DFT results

Within r2SCAN meta-GGA, Ti4Zn3 [P6/mmm] is found to have a slope of ln(magnetic moment) vs. ln(volume) of 2.13 and an incompressibility K of 120 GPa.
Within r2SCAN meta-GGA, Ti6Nb2Mo [P-3m1] is found to have a slope of ln(magnetic moment) vs. ln(volume) of 2.09 and an incompressibility K of 130 GPa.
Ti6In2P [P-62m, hexagonal] was studied in r2SCAN meta-GGA, where its slope of ln(magnetic moment) vs. ln(volume) equals 2.42 and its incompressibility K equals 113 GPa.
Within r2SCAN meta-GGA, Hf2CoNiIr2Al2 [P-4m2] is found to have a slope of ln(magnetic moment) vs. ln(volume) of 1.05 and an incompressibility K of 199 GPa.